Computed values

When an O atom (bonded to 2 Ga and 1 Zn; 3.28 Å from the defect) at an O vacancy holding one H (charge +1; as H on metal; the missing O was bonded to 1 In, 1 Ga and 1 Zn; nearest metals Zn at 2.0 Å, Ga at 2.0 Å, In at 2.5 Å, Ga at 2.7 Å and Ga at 3.1 Å) in glassy InGaZnO4 is calculated with r2SCAN (remark: such values missed their lab check; a learned potential made the glass), the ¹⁷O quadrupolar coupling constant C_Q is 6.13 MHz and the η_Q is 0.21.